Calculated properties

gas-phase reaction of IrH(PF3)3 with N2H4 giving the oxidative-addition product IrH(NH2)2(PF3)3 by ωB97X-D3(BJ) -> Hirshfeld charge of Ir in the first reactant -0.23 e, nitrogen-nitrogen internuclear separation in the reacting bond of the second reactant 1.42 Å, bond order (Mayer) of the second reactant's N-N bond involved in the reaction 1.08, Hirshfeld charge q(N) at the reaction centre of the second reactant -0.23 e
gas-phase oxidative addition Ir(C2H4)(acac) + SiH2Cl2 ⟶ Ir(SiH2Cl)(C2H4)Cl(acac), acac: acetylacetonate by ωB97X-D3(BJ) -> Hirshfeld charge of Ir in the first reactant 0.18 e, Si–Cl bond length (reacting bond, second reactant) 2.04 Å, Mayer bond order of the reacting Si-Cl bond in the second reactant 1.18, Hirshfeld charge at the Si center of the second reactant 0.35 e